the Pt-Ni compound PtNi₄ [I4/m, No. 87] (+0.8% biaxial strain in the (001) plane) was studied in v2-sregTM, where its density of states within about 0.2 eV of the Fermi energy equals 1.288 states/eV per atom, its spin polarization near the Fermi level equals -72.91 % and its maximum site-projected spin moment equals 0.708 μ_B.
CdTeSe2 [C2/m] was studied in vdW-DF3-opt2, where its formation enthalpy equals -0.2 eV/atom.
SrRh4P3 [P4/mmm] (+3.6% shear strain between [110] and [001]) was studied in optB88-vdW, where its density of states within about 0.2 eV of the Fermi energy equals 0.361 states/eV per atom.
Within HSE06 hybrid DFT, the Mg-Y compound MgY₂ [I4/mmm, No. 139] is found to have a computed band-gap energy of 0.0 eV.
BeMg3SeTe3 [Amm2] was studied in DFT (PBEsol), where its cell volume per atom equals 29 Å³/atom.
the Fe-Tl-Sn compound Fe₆TlSn [P4/mmm, No. 123] was studied in DFT (PBEsol), where its formation enthalpy equals 0.2 eV/atom.
the Ag-Al compound Ag₅Al₂ [I4/mmm, No. 139] was studied in DFT (PBEsol), where its lowest optical phonon frequency at Γ (imaginary shown as negative) equals 64.16 cm-1.
Within CAM-B3LYP, cesium lithium chromium hydride (Cs₂LiCrH₆) [P3̄m1, No. 164] (on the lattice of Rb2LiCrH6) is found to have a net magnetic moment μ of 0.3 μB per atom.